amorphous SiO2 surface with an OH density of 4.1 nm⁻², reaction O-H* + Ru(EtCp)2 → O-Ru(EtCp)* + EtCpH (Ru(EtCp)2 = bis(ethylcyclopentadienyl)ruthenium) at a full inhibitor layer of tris(dimethylamino)(methyl)silane (bound by SiMe(NMe2)3 + H* → SiC5H15N2* + C2H7N; 1.4 per nm²), 1.45 nm² cell, gas at 10 Pa
functional: transition-state theory on optB88-vdW//r²SCAN+rVV10
remark: not checked against measurements; one patch of a glass that a learned potential made; the slab has a lower form; with estimated vibrations
log10 of the net turnover frequency in s⁻¹ at 150 °C, neglecting competing reactions: -19.2
log10 of the net turnover frequency in s⁻¹ at 250 °C, neglecting competing reactions: -16.1